{"formula": "HfZrCu6", "sg": "R-3", "case": "(11-20) surface, 11.1 Å film", "xc": "DFT (PBEsol)", "WF [eV]": 4.8}